Computed values

formula, space group, system, functional, remark, result
Fe6GaCd, P4/mmm, cell parameters taken from Fe6GaIn, PET-OMat-S (machine-learned potential), -, elastic constant C44 94.67 GPa; Poisson's ratio (Hill average) 0.324
CuNiO2, Pmmm, +1% uniaxial strain parallel to [010], vdW-DF-C09, -, density of states within about 0.4 eV of the Fermi level 0.561 states/eV per atom
Na4HClBr2, P2/m, -, PET-OMAD-S (machine-learned potential), -, volume 22.6 Å³/atom
MnPd2Ni6, C2/m, -, GGA-PBEsol, -, mean distance from the Mn site to its 12 nearest neighbours 2.557 Å
SnGeSe, P4/nmm, -, HSE, -, theoretical band gap 0.00 eV
Ca2NiGa3Al4, P-4m2, -, PET-OMat-S (machine-learned potential), without LO-TO splitting, highest zone-center phonon 332 cm-1
Ba2AlO4, I4/mmm, -, SevenNet-l3i5 (machine-learned potential), -, lowest optical phonon at the zone centre (negative if imaginary) 92.09 cm⁻¹
BaMn2F6, P-31m, -, HLE17, -, largest spin moment on one atom 4.708 μB